Computed values

According to G0W0@r²SCAN, hafnium tantalum carbide (HfTaC₂) [R-3m, no. 166] has a G0W0 quasiparticle lifetime of electrons 2 eV above the Fermi level of 10.5 fs, a mean free path for inelastic scattering of 2 eV electrons at the G0W0 level of 8.6 nm, a mean free path for inelastic scattering of 5 eV electrons at the G0W0 level of 1.83 nm, a quasihole lifetime at 2 eV from one-shot GW of 17.7 fs and a hot-hole inelastic mean free path λ_h at 2 eV from one-shot GW of 13.0 nm. At the Boltzmann equation in r²SCAN, with Pt's mass set to 27 level, platinum aluminum oxide (PtAlO₄) [Cmmm, no. 65] (temperature: 300, mass of: Pt, mass: 27.0) (remark: without scattering by electrons; metallic, and in good metals electrons carry most of the heat; the lattice part leaves out scattering by electrons, so may be too high) shows a Tr(κ_ph)/3 at T = 300 K from the phonon Boltzmann equation at the r2SCAN level, with one atomic species assigned a different mass of 65.67 W/(m K), a largest principal value of the r2SCAN BTE lattice thermal conductivity tensor at 300 K with the mass of one element artificially altered of 97.61 W/(m K), a lattice thermal conductivity along the least conductive direction at 300 K (BTE, r2SCAN, one element's atomic mass modified) of 36.96 W/(m K), a ratio of κ_ph along the most conductive direction to that along the least conductive at 300 K with one element assigned a different mass (Boltzmann transport, r²SCAN meta-GGA) of 2.64, a direction-averaged κ_L at 300 K without isotope scattering (r2SCAN phonon BTE, modified atomic mass for one element) of 65.93 W/(m K) and a κ_L along a at 300 K (BTE, r2SCAN, one element's mass modified) of 62.44 W/(m K).